PBEsol with a finer k-mesh on r2SCAN+rVV10 geometries gives the TiN/o-Hf0.5Zr0.5O2/TiN stack in short circuit ((001)-oriented Pca2_1 film, Ti-terminated (111) electrodes) (10 cation monolayers, chemically ordered, rocksalt TiN epitaxially strained to the ferroelectric, atomically sharp interfaces, monodomain, P referenced to the Fm-3m fluorite phase) (remark: the same calculation in HSE06 missed its lab check; the film became distorted at an interface) an electron barrier (interface that the polarization points toward) of 0.34 eV.
RPBE//r2SCAN+rVV10 gives the reaction Rh(acac)2* + Hacac(g) → Rh(acac)3* + 0.5 H2(g) at the added Rh atom (originally bonded to 3 Rh) on Rh(111) with an adatom (1.55 nm² cell) (remark: not checked against measurements; a state may be metastable; crowded by its periodic images; its electronic state is in doubt; r2SCAN+rVV10's magnetism here may be an artefact) a reaction energy of the ligand's uptake of 1.30 eV.
DFT-PBEsol gives a Hf_In center in InN (in the q = +1 charge state) (remark: the host's gap nearly or wholly closes in this functional) an on-site force constant of Hf (softest direction) of 23.9 eV/Å², an on-site force constant of Hf (intermediate direction) of 25.7 eV/Å² and an on-site force constant of Hf (stiffest direction) of 25.7 eV/Å².
DFT-r2SCAN gives an In_C center in hexagonal Ta2AlC (P63/mmc, no. 194) a magnetic moment of In of 0 μB, a relaxation volume of 23.3 Å³, a shortest In-Ta distance of 2.49 Å and a shortest In-C distance of 3.09 Å.
r2SCAN on r2SCAN+rVV10 geometries gives 2H-stacked MoS2 (P63/mmc) in which tellurium substitutes for 2.08% of the sulfur atoms (impurity density 7.7×10²⁰ cm⁻³) (bulk layered structure, periodically repeated neutral impurities, r2SCAN+rVV10 lattice of the pure host, spin-orbit coupling not included) (remark: not checked against measurements) a number of free carriers per dopant in the host's bands of 0.00.
DFT-r2SCAN gives Be on Si's site in Ti3SiC2 (P63/mmc) a Bader charge of Be of -0.30 e, a magnetic moment of Be of 0 μB, a relaxation volume of -0.1 Å³, a shortest Be-Ti distance of 2.71 Å and a shortest Be-Si distance of 2.91 Å.
harmonic transition-state theory on r2SCAN+rVV10//rev-vdW-DF2 predicts that the surface reaction TiCl2_ads → TiCl_ads + Cl_ads on Ti5Si3(0001), Si/Ti termination (remark: the same calculation in rev-vdW-DF2 missed its lab check on barriers; run without spin, with rev-vdW-DF2's change with spin added; the program warned about an electronic state) has a log10 of the forward rate constant in s⁻¹ (200 °C) of 8.6, a log10 of the forward rate constant in s⁻¹ (300 °C) of 9.3, a log10 of the forward rate constant in s⁻¹ (400 °C) of 9.8 and a log10 of the backward rate constant in s⁻¹ (300 °C, per site at unit coverages) of 5.3.
DFT-HSE06 predicts that Ti substituting for Hf in a Ti3AlC(001)/monoclinic HfO2(001)/Ti3AlC(001) stack (in m-HfO2, 8.4 Å from the outermost atomic plane of the electrode at interface 2, coordinated by 7 O, 7.5×10¹³ cm⁻²) (remark: one site in one model; includes a false magnetism of the electrode; far spins add noise; a hybrid's energy for a metal is a doubtful reference; not checked against measurements) has a formation energy at the electrode's Fermi level (against hcp Ti and hcp Hf) of 0.66 eV.
LAK on r2SCAN geometries gives an O atom (bonded to 3 In and 1 Ga at 2.02 to 2.28 Å) in amorphous In-Ga-O with In:Ga = 2:1 (quenched sample no. 7, free of defects) (remark: such values missed their lab check; a learned potential made the glass) a quadrupole coupling C_Q of ¹⁷O of 1.84 MHz.
PBEsol on r2SCAN+rVV10 geometries gives an unsupported 6-cation-layer Hf0.5Zr0.5O2 (101) slab cleaved from the tetragonal P42/nmc phase (indexed on a 3.6 × 3.6 × 5.2 Å cell, Hf and Zr in alternate planes, with 2 H2O taken up on each face, doped with 1 Si for Hf per 45 Å² cell, dopants in the outermost cation layer at the face with the higher vacuum level before doping) (remark: not checked against measurements) a solution energy (taking up α-cristobalite and giving off monoclinic HfO2) of 0.377 eV per Si.
ωB97M-V/SMD//B3LYP-D4 gives the aqueous scission of the silicon–nitrogen bond in SiF3-N(CH3)SiH3 (a molecular model for SiCN) by HF in the presence of H3O⁺ (3 extra explicit H2O, [preassociated etchant] = 1 M, associative mechanism) (remark: this method missed its lab check; rough, as its top isn't a saddle; ωB97M-V's Si-N barriers are far below those from measured etch rates) a gas-phase electronic part of the Gibbs energy barrier at 25 °C of 27.4 kJ/mol, a continuum solvation part of the Gibbs energy barrier at 25 °C of 49.9 kJ/mol, a zero-point part of the Gibbs energy barrier at 25 °C of -14.1 kJ/mol, a thermal enthalpy part of the Gibbs energy barrier at 25 °C of 8.3 kJ/mol and an entropic (-TΔS) part of the Gibbs energy barrier at 25 °C of -19.9 kJ/mol.
LDA on r2SCAN+rVV10 geometries predicts that the 180° domain boundary on (11-20) in wurtzite Al0.083In0.917N (armchair IDB, one random alloy configuration, 240 sites) (remark: not checked against measurements) has a wall energy of 262 mJ/m² and a mean barrier for the wall to move one step, held flat of 224 mJ/m².